[RPBE//r2SCAN+rVV10] otherwise H-covered 4H-SiC(0001) with bilayer steps, reaction CH3* + H* → CH2* + H2(g) (elimination from an adsorbed fragment; the group's H leaves with the other site's H) at two neighbouring atoms of a step's edge (C-CH3 and C-H), 2.62 nm² cell (remark: not checked against measurements; a lower path may exist; the saddle may be that of another motion): activation barrier = 3.89 eV, reverse barrier (from the adsorbed products) = 0.37 eV
[RPBE//r2SCAN+rVV10] hydroxylated m-ZrO2(-111) surface with 4.5 nm⁻² of bridging OH, reaction O-Zr(OtBu)3* + H2O → O-Zr(OH)(OtBu)2* + tBuOH (co-reactant's ligand exchange; following O-H* + Zr(OtBu)4 → O-Zr(OtBu)3* + tBuOH; the grafted Zr is bonded to two O of the surface), 1.33 nm² cell (remark: r2SCAN+rVV10 missed its lab check on barriers; a higher saddle may lie on the way; the barrier may be largely the molecule's release from another site): activation barrier (from the adsorbed state) = 0.78 eV, transition-state energy (relative to the separated reactants) = 0.29 eV, reverse barrier (from the adsorbed products) = 0.36 eV, overall barrier (largest rise from any state to a later one, desorption included) = 0.78 eV
[r2SCAN+rVV10] CaF2 (111), ligand transfer F* + HBr → Br* + HF, which hands Br to a top Ca atom (originally bonded to 7 F), 1.52 nm² cell (remark: this method missed its lab check on barriers; a barrierless path may exist; a higher saddle may lie on the way; the saddle covers only a later part of the step): activation barrier (from the start of the path) = 0.07 eV, transition-state energy (relative to the separated reactants) = -0.39 eV
[RPBE//r2SCAN+rVV10] a-SiO2 (4.1 F/nm²), etch step (*O)2SiF2 + ClF3(g) → (*O)SiF3 + *OClF2 (ClF3 breaking the Si-O back bond; once the site has reacted with 1 HF), at the Si that starts bonded to F at 1.56, F at 1.57, O at 1.60 and O at 1.60 Å, whose 1.60 Å bond breaks, 1.45 nm² cell (remark: r2SCAN+rVV10 missed its lab check on barriers; a lower path may exist; one patch of a glass that a learned potential made; one site of one small amorphous model; the surface is metastable, as it has a lower form): activation barrier (from the adsorbed state) = 0.89 eV, transition-state energy (relative to the separated reactants) = 1.20 eV, reverse barrier = 0.88 eV, overall barrier (largest rise from any state to a later one) = 1.20 eV